First-principles data

Calculations on tavorite LiNiSO4F with DFT (r2SCAN) yield a calculated max. energy gap near EF of 2.998 eV and a calculated HOMO-LUMO energy gap ΔEHL of 2.998 eV.